Simulation summary

ordered SnS0.5Te0.5 [P4/mmm], under an applied pressure of 2 GPa
functional: r²SCAN
lowest optical phonon at the zone centre (negative if imaginary): -121.2 cm⁻¹

Tl2YAuCl6 [Fm-3m]
functional: PET-MAD-S 1.6 (machine-learned potential)
lowest optical phonon at the zone centre (negative if imaginary): -69.18 cm⁻¹

Cd2ZnS2Se [I-4m2], +0.5% biaxial strain in the (001) plane
functional: PBEsol
lowest optical phonon at the zone centre (negative if imaginary): 41.73 cm⁻¹

SnKH3 [Pm-3m]
functional: PET-OMat-S (machine-learned potential)
lowest optical phonon at the zone centre (negative if imaginary): -1061 cm⁻¹

Pb4Ge3Sn [R3m]
functional: PET-MAD-S 1.6 (machine-learned potential)
lowest optical phonon at the zone centre (negative if imaginary): 20.86 cm⁻¹

yttrium orthotantalate [P21/c]
functional: SevenNet-0 (machine-learned potential)
lowest optical phonon at the zone centre (negative if imaginary): 50.68 cm⁻¹

cubic perovskite potassium metaniobate, (001)-plane biaxial strain: +3%
functional: PET-MAD-S 1.6+D3(BJ) (machine-learned potential)
lowest optical phonon at the zone centre (negative if imaginary): -309.8 cm⁻¹

TaBiSr2O6 [R-3]
functional: SevenNet-0 (machine-learned potential)
lowest optical phonon at the zone centre (negative if imaginary): 56.35 cm⁻¹

Y2GeSiO7 [Cm]
functional: SevenNet-l3i5+D3(BJ) (machine-learned potential)
lowest optical phonon at the zone centre (negative if imaginary): 88.98 cm⁻¹

AlTi3Co4 [Im-3m]
functional: MACE-MPA-0 (machine-learned potential)
lowest optical phonon at the zone centre (negative if imaginary): 124.9 cm⁻¹

Bi2Te2S [R-3m], (0001)-plane biaxial strain: +1.2%
functional: PET-OMAD-S+D3(BJ) (machine-learned potential)
lowest optical phonon at the zone centre (negative if imaginary): 43.08 cm⁻¹

tantalum(IV) selenide, nanosheet
functional: PET-OMAD-S (machine-learned potential)
lowest optical phonon at the zone centre (negative if imaginary): 152.0 cm⁻¹